Calculated properties

We ran optB88-vdW//rev-vdW-DF2 on hydrogen loss from adsorbed CHCHNH (CHCHNH* → CHCHN* + H*) on the Ni/Si-terminated NiSi(010) slab with bulk axes b < a < c (remark: not checked against measurements) and found that its reaction energy with each species adsorbed separately is 0.19 eV.